Simulation summary

At the PBE level, Pb4MgCs2 [P21] (nonmagnetic calculation) shows a ΔEf of -0.17 eV per atom.
At the HSE06 level, AuCsSe [Cmcm] shows a ΔEf of -0.86 eV per atom.
According to r2SCAN+rVV10, BaSb2O6 [P-31m] has a ΔEf of -2.13 eV per atom.
At the r2SCAN+rVV10 level, PdNa2S6 [I4/m] shows a ΔEf of -0.59 eV per atom.
At the r2SCAN level, Zr3CaBa4O11 [Amm2] shows a ΔEf of -3.37 eV per atom.
According to r2SCAN, Li7N2F [Cmcm] has a ΔEf of -0.95 eV per atom.
At the r2SCAN+rVV10 level, MoVLiO6 [Cm] shows a ΔEf of -2.35 eV per atom.
According to PBEsol, SnNi3SiP [Cmc21] has a ΔEf of -0.49 eV per atom.